monoclinic Cs$_{3}$Na$_{2}$TaO$_{5}$ in C2/c, temperature: 300
functional: Boltzmann equation in PET-MAD, on a structure that the potential relaxed and DFT didn't
mean ratio of phonon linewidth to phonon frequency at room temperature from the Boltzmann equation with MLIP force constants: 8.1 %